Calculated properties

formula	space group	case	functional	remark	electron effective mass [electron masses]
KBiSeTe	No. 160	-	DFT-PBEsol	-	0.15
ZnAl$_2$O$_4$	No. 111	-	DFT-PBEsol	-	0.35
KInI$_3$	No. 146	-	r2SCAN+D3(BJ)	-	0.45
MnN$_2$S$_2$	No. 164	-	TASK	-	0.77
ScAl6GaAs8	P3m1	-	DFT (r2SCAN)	-	2.32
HfPbSi2O8	P3	-	DFT (r2SCAN)	-	1.29
C$_{10}$H$_2$F$_4$O$_2$Te	No. 2	-	rVV10	-	1.10
SrAl2O4	P21	-1.5% biaxial strain in the (100) plane, other dimensions held	DFT (r2SCAN)	-	0.43
BaZrN$_2$	No. 129	+1.5% uniaxial strain along [001]	DFT-PBEsol	-	0.27
C12H10P2Te2	P1	at 6 GPa	rVV10	doubtful: the gap is so narrow that the bands may be inverted	2.07
C10H10FeN4O10	P-1	at 3 GPa	r2SCAN+rVV10	-	2.63
chalcopyrite CdSiAs$_2$	No. 122	+1% uniaxial strain along [001]	DFT-PBEsol	-	0.05
Cs$_2$PdHg$_2$Cl$_8$	No. 12	on the lattice of Rb2PdHg2Cl8	WC	doubtful: it relaxed to a cell whose proportions differ from the given one's by over 8%	2.19
ordered Rb$_{0.25}$K$_{0.75}$I	No. 65	-	vdW-DF3-opt1	-	0.31
CaH$_2$Te$_2$	No. 164	-	MS1	-	0.53
Rb2PbTe2	Ibam	-	DFT-PBEsol	-	0.88
Sc$_2$S$_3$	No. 70	-	DFT (r2SCAN)	doubtful	0.48
ordered WS$_{0.75}$Se$_{1.25}$	No. 6	+1.6% biaxial strain in the (001) plane, other dimensions held	MS2	-	0.46
C6H8Cl2N2Ni	P2/c	-	hybrid DFT (HSE06)	-	2.06
C$_4$S$_6$	No. 14	-2% biaxial strain in the (010) plane	rVV10	-	1.68
Zn$_3$P$_2$O$_8$	No. 2	-2.25% uniaxial strain along [010], other dimensions held	DFT-PBEsol	-	0.42
RuF2Br2	Cmmm	-	MS-PBEl	not the ground state	2.05
Mg2Hg3ZnS6	P3m1	at 0.5 GPa	DFT-PBEsol	-	0.09
CaHfPb2O6	F-43m	-	DFT (r2SCAN)	-	0.37
ordered W$_{0.5}$Mo$_{0.5}$O$_3$	-	freestanding sheet, +0.8% biaxial strain in its plane	DFT (r2SCAN)	-	0.60
Mg2Cd4Se5S	P1	-	DFT-PBEsol	-	0.11
GeS$_2$	No. 137	at 1 GPa	r2SCAN+D3(BJ)	-	0.24
GaS	No. 166	-	r2SCAN+D3(BJ)	-	0.51
orthorhombic-I HfO2	Pbca	-	DFT-PBEsol	-	1.16
C$_2$H$_7$N$_3$O$_2$	No. 2	+1.2% biaxial strain in the (010) plane	rVV10	-	3.36
Rb$_2$GeBr$_2$I$_2$	No. 139	-	vdW-DF3-opt2	-	0.18
AlHf$_2$NbO$_8$	No. 119	-	DFT-PBEsol	-	1.19